We ran DFT-r2SCAN on an H atom (neighbours In at 1.80 Å (which has 4 O), Zn at 2.17 Å (4 O); nearest O at 2.65 and 2.98 Å) at an O vacancy holding one H (charge +1; as H on metal; the missing O was bonded to 2 In and 2 Zn; nearest metals In at 2.2 Å, Zn at 2.3 Å, Zn at 3.2 Å, In at 3.3 Å and Ga at 3.5 Å) in a-InGaZnO4 (low density, 5.24 g/cc) (remark: such values missed their lab check, which had only other elements; a learned potential made the glass; includes a lasting rearrangement of the glass) and found that its quadrupole coupling C_Q of ²H is 0.044 MHz and its field-gradient asymmetry η is 0.25.